Simulation summary

Compound & Space group & Functional & B$_{0}$ [GPa] \\
\hline
tetragonal Pt$_{3}$Sn$_{5}$ & I4/m & DFT-r2SCAN & 103 \\
La2YThN4 & R-3m & DFT-r2SCAN & 148 \\
cubic CuIn$_{5}$Se$_{4}$S$_{4}$ & F$\bar{4}$3m & r²SCAN+rVV10 & 69 \\
orthorhombic Ca$_{4}$La$_{6}$IrPd$_{39}$Al$_{10}$ & Pmmm & DFT-r2SCAN & 125 \\
MnFeTi2O6 & P1 & r²SCAN+U & 180 \\
rhombohedral Ba$_{2}$Nd$_{2}$Bi$_{3}$ & R$\bar{3}$m & r²SCAN+rVV10 & 21 \\
Sc5Zr3N8 & R-3m & DFT-r2SCAN & 231 \\
Sc23MoTeSe23S24 & P1 & DFT-r2SCAN & 56 \\
tetragonal Ti$_{25}$Mo$_{5}$N$_{29}$ & P4/m & DFT-r2SCAN & 302 \\
monoclinic Ga$_{2}$Ti$_{4}$O$_{9}$ & C2/c & DFT-r2SCAN & 139 \\
orthorhombic ZrCuSi & Pnma & DFT-r2SCAN & 156 \\
monoclinic Ir$_{19}$Al$_{17}$Si$_{25}$ & Cm & DFT-r2SCAN & 184 \\
MnFe5Al6 & Cmmm & DFT-r2SCAN & 133 \\
orthorhombic AgSbSe & Pnma & r²SCAN+rVV10 & 47 \\
monoclinic Ir$_{2}$Ga & P2/m & DFT-r2SCAN & 285 \\
orthorhombic Sc$_{4}$InSe$_{6}$ & Cmcm & DFT-r2SCAN & 52 \\
tetragonal La$_{6}$Cu$_{5}$Sb$_{8}$ & I$\bar{4}$ & DFT-PBEsol & 76 \\
triclinic LiCuO$_{2}$ & P$\bar{1}$ & r²SCAN+U+rVV10 & 71 \\
monoclinic lanthanum oxyorthosilicate & - & DFT-r2SCAN & 101 \\
monoclinic Pt$_{6}$Sn$_{5}$ & C2/c & DFT-r2SCAN & 150 \\
tetragonal Zr$_{3}$Ge & P4$_{2}$/n & DFT-r2SCAN & 116 \\
tetragonal Ti$_{2}$NiAg$_{2}$ & I4/mmm & DFT-r2SCAN & 121 \\
Sr6Cr2Ge3WO18 & P-3m1 & DFT-r2SCAN & 182 \\
SrTh2Zr6N9 & C2/m & DFT-r2SCAN & 215 \\
triclinic GeW$_{9}$O$_{30}$ & P$\bar{1}$ & r²SCAN+U & 41 \\
monoclinic Pd$_{3}$Au$_{7}$ & C2/m & DFT-r2SCAN & 162 \\
CaBe2Ge2-type ThCo$_{2}$P$_{2}$ & - & DFT-r2SCAN & 181 \\
cubic LiAlC & F$\bar{4}$3m & DFT-r2SCAN & 137 \\
monoclinic zirconium tetrachloride & P2/c & r²SCAN+rVV10 & 13 \\
tetragonal BaSrTiO$_{4}$ & P4/nmm & DFT-r2SCAN & 124 \\
RbNaCaLu4O8 & P2/c & DFT-r2SCAN & 74 \\
monoclinic Ta$_{5}$Zn & P2$_{1}$/m & DFT-r2SCAN & 184 \\